Relaxed structures from a DFT study of S on Si's site next to Se on Si's site in Si (Fd-3m)

They can include metastable forms and reference structures, such as a clean host or a free molecule. Learned potentials proposed many of the starting structures, and made any amorphous part.

A periodic cell (SSeSi254, charge +1, net moment 1 μB), relaxed in r2SCAN:
256
Lattice="-10.8885 10.8885 10.8885 10.8885 -10.8885 10.8885 10.8885 10.8885 -10.8885" pbc="T T T"
Si 8.178 10.891 -8.169
Si 9.526 6.805 -6.807
Si 6.817 9.53 -6.808
Si 10.886 5.444 -5.446
Si 8.169 8.165 -5.443
Si 9.521 4.085 -4.084
Si 6.797 6.81 -4.088
Si 12.244 6.817 -4.095
Si 9.526 9.529 -4.083
Si 6.797 12.252 -4.09
Si 5.446 2.723 -2.722
Si 10.887 2.724 -2.725
Si 2.726 5.412 -2.69
Si 8.16 5.447 -2.724
Si 13.611 5.464 -2.742
Si 5.423 8.167 -2.741
Si 10.886 8.168 -2.722
Si 2.721 10.888 -2.709
Si 8.16 10.887 -2.727
Si 5.441 13.609 -2.724
Si 4.084 1.36 -1.362
Si 9.534 1.363 -1.353
Si 6.805 4.083 -1.361
Si 12.242 4.115 -1.393
Si 4.08 6.805 -1.36
Si 9.521 6.807 -1.363
Si 1.357 9.524 -1.351
Si 6.791 9.528 -1.372
Si 4.085 12.252 -1.356
Si 9.522 12.25 -1.364
Si 4.083 17.69 -1.364
Si 1.358 4.063 -1.34
Si 13.645 2.785 -0.062
Si 5.443 -0.001 0
Si 2.726 2.71 0.012
Si 8.168 2.72 0.002
Si 0.005 5.442 0.008
Si 5.446 5.445 0
Si 10.887 5.448 -0.001
Si 2.724 8.165 0.004
Si 8.157 8.167 -0.007
Si -0.002 10.891 0.004
Si 5.444 10.887 0
Si 10.883 10.889 -0.002
Si 2.72 13.611 0
Si 2.722 19.051 -0.002
Si 12.236 1.475 1.248
Si 9.547 -1.347 1.395
Si 1.361 1.355 1.368
Si 6.799 1.363 1.359
Si 17.722 1.371 1.351
Si -1.354 4.086 1.367
Si 4.084 4.084 1.362
Si 9.534 4.076 1.359
Si 14.981 4.113 1.351
Si 1.364 6.806 1.366
Si 6.808 6.801 1.361
Si 12.245 6.811 1.359
Si -1.361 9.531 1.366
Si 4.085 9.527 1.363
Si 9.521 9.527 1.355
Si 6.805 12.249 1.36
Si 1.359 12.252 1.363
Si 4.082 14.972 1.36
Si 1.359 17.689 1.355
Si -1.357 20.412 1.359
Se 13.761 0.151 2.571
Si 16.328 -2.705 2.731
Si 2.722 -0.002 2.725
Si 8.152 -0.001 2.723
Si 0.004 2.722 2.726
Si 5.443 2.722 2.724
Si 10.905 2.718 2.732
Si 16.394 2.785 2.687
Si 2.724 5.443 2.725
Si 8.171 5.439 2.723
Si -2.703 5.464 2.721
Si 13.612 5.456 2.72
Si 0.005 8.172 2.723
Si 5.446 8.162 2.722
Si 10.884 8.169 2.721
Si -2.724 10.891 2.725
Si 2.719 10.886 2.721
Si 8.165 10.886 2.719
Si -0.005 13.613 2.722
Si 5.431 13.599 2.718
Si 2.719 16.332 2.719
Si 0.002 19.051 2.721
Si 14.937 -4.063 4.069
Si 1.359 -1.359 4.082
Si 6.795 -1.364 4.087
Si 9.547 1.327 4.069
Si -1.357 1.363 4.088
Si 4.08 1.363 4.084
Si 15.084 1.475 4.096
Si -4.052 4.115 4.09
Si 1.363 4.084 4.086
Si 6.815 4.07 4.083
Si 12.251 4.096 4.081
Si -1.35 6.817 4.088
Si 4.089 6.8 4.084
Si 9.527 6.805 4.081
Si -4.083 9.53 4.086
Si 1.362 9.529 4.085
Si 6.806 9.524 4.081
Si 4.076 12.243 4.082
Si 9.528 12.245 4.08
Si -1.367 12.256 4.084
Si 1.357 14.973 4.081
Si 6.784 14.951 4.086
Si 4.078 17.695 4.08
S 11.944 -1.666 4.388
Si 16.311 -5.425 5.444
Si 2.72 -2.716 5.438
Si 0.002 0.002 5.448
Si 5.439 0.003 5.445
Si 16.328 -0.009 5.427
Si -2.719 2.724 5.445
Si 2.722 2.725 5.449
Si 8.185 2.701 5.444
Si 13.601 2.718 5.427
Si -5.443 5.448 5.445
Si 0.001 5.444 5.446
Si 5.451 5.436 5.444
Si 10.886 5.448 5.446
Si -2.723 8.168 5.446
Si 2.723 8.163 5.442
Si 8.166 8.164 5.443
Si -5.442 10.889 5.449
Si -0.005 10.89 5.442
Si 5.443 10.885 5.44
Si -2.731 13.618 5.444
Si 2.718 13.61 5.44
Si 8.163 13.602 5.439
Si 5.435 16.33 5.439
Si 13.578 -2.808 5.53
Si 8.139 -2.733 5.455
Si 10.802 -0.031 5.53
Si 14.969 -6.807 6.806
Si 6.787 -4.093 6.815
Si 4.078 -1.357 6.805
Si 14.937 -1.347 6.785
Si 12.263 1.327 6.785
Si 1.359 1.367 6.811
Si 6.803 1.359 6.806
Si -1.36 4.086 6.811
Si 4.083 4.086 6.81
Si 9.531 4.076 6.801
Si 14.973 4.076 6.798
Si -4.082 6.807 6.811
Si 1.362 6.805 6.806
Si 6.807 6.8 6.804
Si 12.251 6.805 6.806
Si -6.8 9.527 6.811
Si -1.362 9.529 6.806
Si 4.084 9.523 6.8
Si 9.538 9.523 6.794
Si 6.807 12.244 6.798
Si -4.081 12.25 6.81
Si 1.356 12.252 6.8
Si 4.076 14.974 6.798
Si 12.218 -4.145 6.867
Si 9.465 -1.392 6.867
Si 10.888 2.701 8.147
Si 8.185 10.89 8.147
Si 5.454 13.621 8.148
Si 8.165 -5.445 8.167
Si 5.435 -2.717 8.169
Si 10.877 -2.733 8.193
Si 2.719 0.003 8.167
Si 8.133 0.005 8.199
Si -0.001 2.73 8.175
Si 5.444 2.725 8.166
Si -2.721 5.447 8.172
Si 2.72 5.45 8.172
Si 8.168 5.439 8.164
Si 13.609 5.439 8.161
Si -5.437 8.167 8.175
Si -0.002 8.165 8.163
Si 5.445 8.166 8.163
Si 10.889 8.164 8.167
Si -8.164 10.886 8.167
Si -2.718 10.888 8.172
Si 2.724 10.891 8.154
Si 6.806 -6.804 9.526
Si 4.076 -4.075 9.525
Si 9.517 -4.093 9.546
Si 1.357 -1.359 9.527
Si 6.784 -1.364 9.548
Si 4.082 1.363 9.527
Si 9.526 1.359 9.529
Si -4.084 4.083 9.527
Si 1.36 4.094 9.541
Si 6.805 4.084 9.527
Si 12.249 4.07 9.517
Si -1.357 6.81 9.535
Si 4.084 6.813 9.535
Si 9.528 6.8 9.525
Si -9.526 9.524 9.527
Si -4.073 9.528 9.541
Si 1.363 9.53 9.515
Si 6.836 9.521 9.496
Si 4.093 12.26 9.498
Si 5.506 10.924 10.826
Si 8.184 -8.156 10.879
Si 5.454 -5.426 10.879
Si 2.718 -2.717 10.889
Si 8.163 -2.717 10.897
Si 5.431 0.004 10.901
Si -2.723 2.722 10.886
Si 2.72 2.722 10.889
Si 8.166 2.725 10.888
Si -5.445 5.445 10.886
Si 5.441 5.446 10.891
Si 10.888 5.436 10.881
Si 0 5.464 10.91
Si -2.704 8.167 10.91
Si 2.712 8.184 10.893
Si 8.169 8.166 10.887
Si -10.885 10.885 10.889
Si 0.016 10.879 10.893
Si 4.196 9.515 12.136
Si 1.359 1.359 12.247
Si 4.085 4.078 12.247
Si 9.522 4.086 12.249
Si 6.797 6.813 12.248
Si -6.808 9.527 12.247
Si 6.807 -4.075 12.256
Si 4.076 -1.36 12.256
Si 6.805 1.363 12.251
Si -1.362 4.082 12.252
Si -4.085 6.805 12.252
Si 1.374 6.826 12.283
Si 5.443 -2.717 13.614
Si 2.719 0.001 13.613
Si -0.002 2.718 13.608
Si 5.444 2.722 13.612
Si -2.755 5.412 13.606
Si 2.721 5.431 13.611
Si 8.16 5.45 13.612
Si -0.087 8.081 13.642
Si -5.449 8.165 13.608
Si 4.084 -4.078 14.976
Si 1.362 -1.363 14.97
Si 4.085 1.359 14.973
Si 1.357 4.074 14.975
Si 6.791 4.094 14.972
Si -1.424 6.744 15.002
Si 2.723 -2.72 16.337
Si 0.005 -0.001 16.327
Si 2.724 2.718 16.334
Si -0.012 5.418 16.344
Si 1.364 1.356 17.693
Si -1.371 4.065 17.703
Si 0.005 2.714 19.057
Si -1.354 1.355 20.413

A periodic cell (SSeSi254), relaxed in r2SCAN:
256
Lattice="-10.8885 10.8885 10.8885 10.8885 -10.8885 10.8885 10.8885 10.8885 -10.8885" pbc="T T T"
Si 8.172 10.888 -8.166
Si 9.525 6.805 -6.806
Si 14.968 6.807 -6.808
Si 6.81 9.526 -6.804
Si 10.885 5.444 -5.446
Si 8.167 8.165 -5.443
Si 9.522 4.084 -4.083
Si 6.793 6.81 -4.088
Si 12.244 6.817 -4.094
Si 9.525 9.528 -4.083
Si 6.799 12.247 -4.089
Si 5.445 2.724 -2.723
Si 10.886 2.723 -2.724
Si 2.726 5.416 -2.694
Si 8.159 5.448 -2.725
Si 13.609 5.463 -2.741
Si 5.424 8.171 -2.739
Si 10.885 8.168 -2.722
Si 2.724 10.891 -2.716
Si 8.164 10.888 -2.723
Si 5.441 13.608 -2.727
Si 2.721 16.331 -2.723
Si 4.085 1.36 -1.362
Si 9.533 1.359 -1.355
Si 6.806 4.082 -1.36
Si 12.242 4.113 -1.391
Si 4.081 6.806 -1.361
Si 9.522 6.806 -1.362
Si 1.36 9.527 -1.357
Si 6.795 9.527 -1.368
Si 9.525 12.25 -1.361
Si 4.085 12.252 -1.357
Si 6.804 14.971 -1.363
Si 4.082 17.692 -1.361
Si 1.359 4.065 -1.342
Si 13.633 2.778 -0.056
Si 0.002 -0.003 0.001
Si 5.444 0 0
Si 2.726 2.711 0.011
Si 8.171 2.72 0.003
Si 0.003 5.442 0.006
Si 5.445 5.446 -0.001
Si 10.886 5.447 -0.001
Si 2.724 8.167 0.002
Si 8.16 8.167 -0.005
Si 0 10.891 0.002
Si 5.444 10.888 -0.001
Si 2.721 13.611 -0.001
Si 12.213 1.474 1.249
Si 4.081 -1.361 1.36
Si 9.547 -1.351 1.389
Si 1.361 1.355 1.367
Si 6.801 1.363 1.359
Si 17.712 1.368 1.354
Si -1.356 4.085 1.366
Si 4.085 4.084 1.362
Si 9.533 4.078 1.363
Si 14.978 4.102 1.354
Si 1.364 6.807 1.364
Si 6.805 6.804 1.361
Si 12.245 6.808 1.361
Si -1.36 9.531 1.365
Si 4.084 9.528 1.362
Si 9.524 9.526 1.357
Si 6.806 12.249 1.359
Si 1.361 12.251 1.362
Si 4.082 14.973 1.359
Si 1.359 17.691 1.357
Si -1.359 20.412 1.361
Se 13.778 0.168 2.555
Si 5.442 -2.722 2.72
Si 16.329 -2.712 2.729
Si 2.723 -0.002 2.724
Si 8.16 0.003 2.719
Si 0.002 2.721 2.726
Si 5.444 2.723 2.722
Si 10.898 2.719 2.729
Si 16.388 2.778 2.699
Si 2.724 5.444 2.724
Si 8.167 5.443 2.722
Si -2.704 5.463 2.723
Si 13.61 5.451 2.722
Si 0.005 8.172 2.724
Si 5.444 8.164 2.721
Si 10.885 8.168 2.722
Si -2.723 10.891 2.724
Si 2.719 10.886 2.721
Si 8.165 10.887 2.72
Si -0.003 13.611 2.721
Si 5.433 13.6 2.718
Si 2.72 16.332 2.72
Si 0.001 19.052 2.722
Si 14.943 -4.063 4.073
Si 1.358 -1.359 4.081
Si 6.801 -1.362 4.084
Si 9.547 1.333 4.073
Si -1.359 1.362 4.087
Si 4.081 1.363 4.083
Si 15.084 1.474 4.119
Si -4.054 4.113 4.09
Si 1.362 4.084 4.086
Si 6.812 4.074 4.084
Si 12.248 4.089 4.084
Si -1.35 6.817 4.088
Si 4.087 6.802 4.085
Si 9.526 6.804 4.082
Si -4.084 9.529 4.086
Si 1.362 9.529 4.086
Si 6.805 9.525 4.082
Si 4.076 12.244 4.082
Si 9.528 12.246 4.08
Si -1.365 12.254 4.085
Si 1.358 14.972 4.082
Si 6.786 14.953 4.084
S 11.954 -1.656 4.378
Si 16.312 -5.427 5.44
Si 2.72 -2.716 5.438
Si 0.001 0.001 5.447
Si 5.442 0.003 5.444
Si 16.329 -0.007 5.435
Si -2.721 2.723 5.447
Si 2.723 2.722 5.447
Si 8.183 2.702 5.44
Si 13.603 2.719 5.435
Si -5.444 5.447 5.447
Si 0.001 5.444 5.447
Si 5.449 5.438 5.443
Si 10.886 5.446 5.446
Si -2.723 8.168 5.447
Si 2.722 8.163 5.443
Si 8.165 8.163 5.443
Si -5.445 10.89 5.447
Si -0.004 10.889 5.443
Si 5.442 10.885 5.441
Si -2.729 13.616 5.443
Si 2.718 13.609 5.441
Si 8.163 13.605 5.44
Si 5.437 16.331 5.44
Si 13.595 -2.802 5.525
Si 8.148 -2.73 5.453
Si 10.807 -0.015 5.525
Si 14.97 -6.805 6.805
Si 6.792 -4.09 6.812
Si 4.079 -1.358 6.804
Si 14.943 -1.351 6.785
Si 12.259 1.333 6.785
Si 1.359 1.365 6.809
Si 6.805 1.36 6.805
Si -1.361 4.084 6.81
Si 4.082 4.084 6.807
Si 9.532 4.072 6.8
Si 14.969 4.078 6.8
Si -4.083 6.806 6.81
Si 1.361 6.805 6.807
Si 6.806 6.8 6.805
Si 12.25 6.804 6.806
Si -6.802 9.526 6.809
Si -1.362 9.528 6.807
Si 4.083 9.524 6.803
Si 9.538 9.522 6.794
Si -4.083 12.25 6.807
Si 6.807 12.245 6.8
Si 1.356 12.25 6.803
Si 4.078 14.974 6.8
Si 12.228 -4.137 6.859
Si 9.473 -1.381 6.859
Si 10.893 2.702 8.149
Si 8.185 10.888 8.147
Si 8.165 -5.445 8.167
Si 5.437 -2.718 8.169
Si 10.879 -2.73 8.184
Si 2.72 0.003 8.167
Si 8.138 0.004 8.195
Si 0 2.728 8.173
Si 5.445 2.724 8.165
Si -2.72 5.448 8.173
Si 2.721 5.446 8.168
Si 8.169 5.438 8.163
Si -5.44 8.168 8.173
Si -0.002 8.165 8.165
Si 5.444 8.164 8.164
Si 10.889 8.164 8.167
Si -8.165 10.887 8.167
Si -2.722 10.889 8.168
Si 2.721 10.888 8.16
Si 5.45 13.617 8.154
Si 6.805 -6.805 9.527
Si 4.078 -4.077 9.526
Si 9.52 -4.09 9.54
Si 1.358 -1.359 9.527
Si 6.786 -1.362 9.546
Si 4.082 1.363 9.527
Si 9.527 1.36 9.527
Si 1.36 4.091 9.537
Si 6.804 4.085 9.528
Si 12.248 4.074 9.52
Si -1.357 6.81 9.539
Si 4.08 6.811 9.533
Si 9.527 6.8 9.526
Si -9.526 9.525 9.527
Si -4.076 9.527 9.537
Si 1.359 9.526 9.522
Si 6.834 9.521 9.498
Si 4.089 12.256 9.509
Si 5.5 10.911 10.833
Si 8.178 -8.16 10.882
Si 5.45 -5.432 10.882
Si 2.718 -2.719 10.89
Si 8.163 -2.718 10.895
Si -0.003 0.001 10.888
Si 5.433 0.004 10.9
Si -2.722 2.724 10.887
Si 2.721 2.723 10.888
Si 8.167 2.724 10.887
Si -5.443 5.446 10.887
Si 5.441 5.45 10.891
Si 10.889 5.438 10.883
Si 0.004 5.462 10.909
Si -8.166 8.164 10.888
Si -2.706 8.171 10.909
Si 2.714 8.176 10.892
Si 8.168 8.164 10.888
Si 0.009 10.882 10.892
Si 4.195 9.492 12.137
Si 1.361 1.36 12.248
Si 4.085 4.08 12.247
Si 9.525 4.084 12.25
Si 6.807 -4.077 12.254
Si 4.076 -1.36 12.256
Si 6.806 1.363 12.251
Si -1.361 4.083 12.251
Si -4.084 6.806 12.251
Si 1.371 6.825 12.278
Si 6.799 6.811 12.252
Si 5.442 -2.719 13.614
Si 2.719 0.002 13.613
Si -0.001 2.72 13.608
Si 5.444 2.723 13.611
Si -2.751 5.416 13.607
Si 2.724 5.438 13.608
Si 8.164 5.446 13.611
Si -0.081 8.086 13.625
Si 4.083 -4.081 14.976
Si 1.362 -1.363 14.97
Si 4.084 1.36 14.971
Si 1.36 4.079 14.973
Si 6.795 4.091 14.972
Si -1.415 6.752 14.992
Si 2.722 -2.721 16.336
Si 0.005 -0.001 16.327
Si 2.724 2.721 16.333
Si -0.009 5.427 16.341
Si 1.364 1.358 17.693
Si -1.368 4.07 17.7
Si 0.003 2.716 19.057
Si -1.356 1.356 20.414
